Calculations on CaSO4 (I41/a) with r²SCAN shifted to the HSE06 gap yield a refractive index at 589 nm (across c) of 1.69 and a refractive index at 589 nm (along c) of 1.67. Experimentally, CaSO4 (γ (soluble anhydrite), P6222) has a refractive index of 1.546 (at 589 nm, along c). Experimentally, CaSO4 (γ, P6222) has a refractive index of 1.505 (at 589 nm, in the basal plane).
Calculations on Au<sub>2</sub>Cs<sub>2</sub>Se<sub>3</sub> (No. 15) with r²SCAN+rVV10 shifted to the HSE06 gap yield a refractive index at 589 nm (along b) of 2.50, a refractive index at 589 nm (at 22° from c) of 2.62 and a refractive index at 589 nm (at 22° from a) of 2.90.
With r²SCAN shifted to the HSE06 gap, we obtain for Be<sub>2</sub>Cs<sub>2</sub>O<sub>5</sub>Rb<sub>4</sub> (No. 12) a refractive index at 589 nm (along b) of 1.77, a refractive index at 589 nm (nearly perpendicular to the ab plane) of 1.78 and a refractive index at 589 nm (at 6° from a) of 1.80.
Calculations on NaBaVO<sub>4</sub> (sodium barium orthovanadate) (No. 63) with r²SCAN shifted to the HSE06 gap yield a refractive index at 589 nm (along a) of 1.83, a refractive index at 589 nm (along b) of 1.85 and a refractive index at 589 nm (along c) of 1.87.
Calculations on wurtzite lithium bromide with r²SCAN shifted to the HSE06 gap yield a refractive index at 589 nm (across c) of 1.68 and a refractive index at 589 nm (along c) of 1.69. When LiBr (NaCl type, Fm-3m) is measured, the refractive index is 1.784 (at 589 nm, 291 K). When LiBr (rocksalt, Fm-3m) is measured, the refractive index is 1.78 (single crystal).
With r²SCAN shifted to the HSE06 gap, we obtain for KCuO<sub>2</sub> (potassium cuprate(III)) (No. 63) a refractive index at 589 nm (along a) of 1.54, a refractive index at 589 nm (along b) of 1.97 and a refractive index at 589 nm (along c) of 2.27.
With r²SCAN+rVV10 shifted to the HSE06 gap, we obtain for CsLiTlSb (R3m) a refractive index at 589 nm (across c) of 4.05 and a refractive index at 589 nm (along c) of 2.97.
With r²SCAN+rVV10 shifted to the HSE06 gap, we obtain for AlS<sub>3</sub>Si (No. 162) a refractive index at 589 nm (across c) of 2.68 and a refractive index at 589 nm (along c) of 2.32.